Calculated properties

compound & symmetry & system & functional & remark & surface energy σ [J m⁻²] \\
\hline
orthorhombic InCuIr2Hf3Sb2 & Imm2, orthorhombic & (021) surface plane & DFT-PBEsol & may be polar & 1.93 \\
monoclinic Zn24S23 & Cm, monoclinic & (31-2) surface plane & DFT-r2SCAN & - & 0.63 \\
OsSi2P4 & P1 & (010) surface & DFT-r2SCAN & may be polar & 1.46 \\
monoclinic Ga3In2Na5O10 & C2/m, monoclinic & (10-1) surface plane & DFT-r2SCAN & - & 0.72 \\
tetragonal SnMg2PbAg4S8 & P-4, tetragonal & (001) surface plane & r2SCAN+rVV10 & may be polar & 0.60 \\
tetragonal Cd5OS4 & I-4m2, tetragonal & (101) surface plane & DFT-r2SCAN & - & 0.56 \\
tetragonal AlGa4CoTi & P4/mmm, tetragonal & (101) surface plane, NM calculation & r2SCAN+rVV10 & - & 1.59 \\
orthorhombic GeSiO4 & C222_1, orthorhombic & (112) surface plane & DFT-PBEsol & may be polar & 1.44 \\
Li3Nb2VO6 & Cmcm & (010) surface & DFT-r2SCAN & - & 1.84 \\
Li6Mg2Cd3ZnTe6Br6 & Pm & (010) surface & DFT-r2SCAN & - & 0.24 \\
hexagonal HfScN2 & P6_3/mmc, hexagonal & (20-21) surface plane & DFT-r2SCAN & - & 2.01 \\
orthorhombic Sc2Cu2O5 & Pna2_1, orthorhombic & (101) surface plane & r2SCAN+U+rVV10 & may be polar & 1.63 \\
Na6MgCd8Al8P16 & P1 & (111) surface & DFT-r2SCAN & - & 0.58 \\
half-Heusler SnInLi & - & (111) surface plane & DFT-r2SCAN & - & 0.57 \\
CaRhAl & Pnma & (101) surface & DFT-r2SCAN & - & 0.88 \\
tetragonal Na3KGe12P12 & P4/m, tetragonal & (100) surface plane & r2SCAN+rVV10 & may be polar & 0.49 \\